Calculated properties

[r²SCAN] SrRhO3 (I4/mcm, No. 140): magnetic moment at the Rh site = 0.53 μ_B